{"compound": "Pt3AgZn2", "space_group": "P4/mmm", "system": "(103) surface, ending in Pt over PtAgZn2", "method": "DFT (r2SCAN)", "directionally averaged tensile surface stress [N/m]": 2.6}
{"compound": "(101) tetragonal magnesium fluoride surface", "system": "F-terminated, with Mg beneath", "method": "DFT (r2SCAN)", "surface formation energy [J/m^2]": 0.9}
{"compound": "(110) Gd₂Au₂Sn surface", "space_group": "P4/mbm", "system": "Gd-terminated, with Au beneath", "method": "DFT (r2SCAN)", "workfunction [eV]": 3.3}
{"compound": "(103) Sc₄In₂O surface", "space_group": "I4/mmm", "system": "In-terminated, with 3 Sc beneath", "method": "DFT (r2SCAN)", "workfunction [eV]": 3.9}
{"compound": "quartz-type germania", "system": "fluorine at the oxygen position adjacent to yttrium at the germanium position", "method": "hybrid DFT (HSE06)", "metastable (1-/2-) defect level above the top of the valence band [eV]": 4.53, "metastable (1-/2-) defect level below the bottom of the conduction band [eV]": 0.94}
{"compound": "C₁₈H₃₂CdN₆O₈", "space_group": "C2", "system": "fluorine at the oxygen position, on the 4c site with fractional coordinates (0.07, 0.29, 0.31)", "method": "r2SCAN+rVV10 with HSE06 band edges", "number of unpaired electrons in the +1 charge state": 0.00, "number of unpaired electrons in the 0 charge state": 1, "number of unpaired electrons in the -1 charge state": 0.00}
{"compound": "MoSeS", "space_group": "P-3m1", "system": "S vacancy, in the growth that favours it most", "method": "r2SCAN+rVV10 with HSE06 band edges", "E_form (EF at midgap) [eV]": 1.87}
{"compound": "vanadium(V) oxide", "space_group": "C2/m", "system": "interstitial lithium atom", "method": "hybrid DFT (HSE06)", "remark": "further charges may be stable", "(1+/0) defect level above the top of the valence band [eV]": 2.53, "donor ionization energy (1+/0) [eV]": 0.61}
{"compound": "stannite Cu2ZnGeSe4", "space_group": "I-42m", "system": "Al on Zn's site", "method": "r2SCAN with HSE06 band edges", "(1+/0) defect level above the top of the valence band [eV]": 0.80, "donor ionization energy (1+/0) [eV]": 0.01}
{"compound": "β-beryllia", "system": "beryllium self-interstitial", "method": "r2SCAN with HSE06 band edges", "remark": "further charges may be stable", "(2+/1+) defect level above the top of the valence band [eV]": 6.73, "(2+/1+) defect level below the bottom of the conduction band [eV]": 2.40, "(1+/0) defect level above the top of the valence band [eV]": 6.92, "donor ionization energy (1+/0) [eV]": 2.22, "(0/2-) defect level above the top of the valence band [eV]": 7.84, "(0/2-) defect level below the bottom of the conduction band [eV]": 1.30}
{"compound": "molybdenum dinitride", "space_group": "P6₃/mmc", "method": "DFT (r2SCAN)", "minimum N–N interatomic distance [Å]": 1.38, "minimum molybdenum–nitrogen bond distance d_min [Å]": 2.09}
{"compound": "ordered zinc blende InGaAs₂", "system": "antimony hopping between interstitial positions, singly positive", "method": "DFT (r2SCAN)", "remark": "The search reached its limit of time before it had tried every likely hop, so a lower path is likelier than usual", "migration energy along the [1 0 0] direction [eV]": 0.95}
{"compound": "(0001) SbSiSe₃ surface", "space_group": "R-3", "system": "terminated by 3 Se, with Si beneath, from the bulk band edges", "method": "hybrid DFT (HSE06)", "electron affinity (EA) [eV]": 4.3}
{"compound": "4H-tin(IV) sulfide", "space_group": "P6₃mc", "method": "r2SCAN+rVV10", "minimum tin–sulfur bond distance d_min [Å]": 2.57}
{"compound": "BaTb₂S₄", "space_group": "Pnma", "system": "zirconium at the terbium position, on the 4c site with fractional coordinates (0.08, 0.25, 0.9)", "method": "r2SCAN+rVV10 with HSE06 band edges", "remark": "further charges may be stable", "N_unpaired (excluding 4f, q = +1)": 0.00, "N_unpaired (excluding 4f, q = 0)": 1}
{"compound": "silicon carbide", "space_group": "P3m1", "system": "nitrogen at the carbon position, 1a site (0, 0, 0.55), most favorable growth conditions for the defect", "method": "r2SCAN with HSE06 band edges", "E_form (EF at midgap) [eV]": 0.00}
{"compound": "Hf3ZrO8", "space_group": "P-1", "system": "Dy on Zr's site", "method": "r2SCAN with HSE06 band edges", "ZPL (e⁻ capture at q = 0) [eV]": 4.75, "structural relaxation energy after a defect of charge 0 captures an electron [eV]": 1.05, "average phonon energy ⟨ħω⟩ for electron trapping at a defect of charge 0 [meV]": 50, "lower bound on the HR factor for electron capture at charge 0": 21.1, "classical barrier for electron capture by multiphonon emission at a center of charge 0 [eV]": 3.25, "vertical emission energy for radiative electron capture by the 0 state [eV]": 3.70}
{"compound": "(001) IrV₃O₉ surface", "space_group": "C2/c", "system": "terminated by half a layer of IrO, with O beneath, from the bulk band edges", "method": "hybrid DFT (HSE06)", "electron affinity (EA) [eV]": 5.2}
{"compound": "Zn₃In₂Se₆", "space_group": "R3", "system": "magnesium at the indium position, 3a position with (x, y, z) = (0, 0, 0.16)", "method": "r2SCAN+rVV10 with HSE06 band edges", "remark": "further charges may be stable", "ZPL (e⁻ capture at q = 0) [eV]": 1.47, "structural relaxation energy after a defect of charge 0 captures an electron [eV]": 0.45, "average phonon energy ⟨ħω⟩ for electron trapping at a defect of charge 0 [meV]": 17, "lower bound on the HR factor for electron capture at charge 0": 26.3, "classical barrier for electron capture by multiphonon emission at a center of charge 0 [eV]": 0.59, "vertical emission energy for radiative electron capture by the 0 state [eV]": 1.03}
{"compound": "AgBi2InS5", "space_group": "Cmc21", "system": "Sn on Bi's site, site 4a at 0 0.35 0.28, in the growth that favours it most", "method": "r2SCAN with HSE06 band edges", "remark": "further charges may be stable", "E_form (EF at midgap) [eV]": 0.16}
{"compound": "beta-magnesium molybdate", "system": "magnesium vacancy, 4g site at (0, 0.18, 0), under growth conditions most favorable to the defect", "method": "r2SCAN with HSE06 band edges", "remark": "further charges may be stable", "defect formation energy at the valence band maximum (q = +3) [eV]": 0.96, "defect formation energy at the valence band maximum (q = +2) [eV]": 1.51, "defect formation energy at the valence band maximum (q = +1) [eV]": 2.76, "defect formation energy at the valence band maximum (q = 0) [eV]": 3.82, "defect formation energy at the valence band maximum (q = -1) [eV]": 5.50, "defect formation energy at the valence band maximum (q = -2) [eV]": 7.53}
{"compound": "Ga₈As₇P", "space_group": "F-43m", "system": "antisite phosphorus on the arsenic sublattice, 4a site (0, 0, 0), most favorable growth conditions for the defect", "method": "r2SCAN with HSE06 band edges", "E_form (EF at midgap) [eV]": 0.04}
{"compound": "Ca6MoO8", "space_group": "I4/mmm", "system": "(001) surface, ending in O over Ca4O2, from the bulk band edges", "method": "r2SCAN+U", "electron affinity (EA) [eV]": 1.5}
{"compound": "CoRu3", "space_group": "P-6m2", "system": "dilute Si solute", "method": "DFT (r2SCAN)", "remark": "it replaces Co", "solution enthalpy at the solid solubility limit [eV]": 0.20, "solute relaxation volume [Å³ per solute atom]": 1.4}
{"compound": "Sc₄AsS₃", "space_group": "I4/mmm", "method": "DFT (r2SCAN)", "calculated energy gap [eV]": 0.0}
{"compound": "(110) LuYO₃ surface", "space_group": "C2", "system": "O-terminated, with YO, O and Y₂O beneath, from the bulk band edges", "method": "hybrid DFT (HSE06)", "electron affinity (EA) [eV]": 0.4}
{"compound": "Ba2P2TeO9", "space_group": "P-1", "system": "Sb on Te's site, in the growth that favours it most", "method": "r2SCAN with HSE06 band edges", "defect formation energy at the valence band maximum (q = +1) [eV]": -0.78, "defect formation energy at the valence band maximum (q = 0) [eV]": 0.74, "defect formation energy at the valence band maximum (q = -1) [eV]": 2.75}
{"compound": "NaBaP3O9", "space_group": "P212121", "system": "interstitial Na", "method": "r2SCAN with HSE06 band edges", "remark": "further charges may be stable", "number of unpaired electrons in the +1 charge state": 0.00, "number of unpaired electrons in the 0 charge state": 1}
{"compound": "BiBO3", "space_group": "P21/c", "system": "Pb on Bi's site", "method": "DD-RSH-CAM", "(1+/1-) defect level above the top of the valence band [eV]": 1.43, "(1+/1-) defect level below the bottom of the conduction band [eV]": 3.95}
{"compound": "HfSnS3", "space_group": "Pnma", "system": "S on Sn's site", "method": "r2SCAN+rVV10 with HSE06 band edges", "remark": "further charges may be stable", "(2+/0) defect level above the top of the valence band [eV]": 0.21, "(2+/0) defect level below the bottom of the conduction band [eV]": 1.46}
{"compound": "PbS", "space_group": "Cmcm", "system": "S vacancy", "method": "r2SCAN+rVV10 with HSE06 band edges", "remark": "further charges may be stable", "zero-phonon line for hole capture in charge state +1 [eV]": 0.95, "structural relaxation energy after a defect of charge +1 captures a hole [eV]": 0.62, "average phonon energy for hole capture in charge state +1 [meV]": 12, "lower limit of the Huang-Rhys parameter for hole capture at q = +1": 52.7, "classical activation energy for non-radiative capture of a hole by the defect with charge +1 [eV]": 0.04}
{"compound": "Mg₀.₃₆₄Pb₀.₆₃₆S", "space_group": "Fm-3m", "system": "chemically disordered alloy", "method": "r2SCAN+rVV10", "mean nearest-neighbor Pb–S bond distance [Å]": 2.95, "mean nearest-neighbor Mg–S bond distance [Å]": 2.73}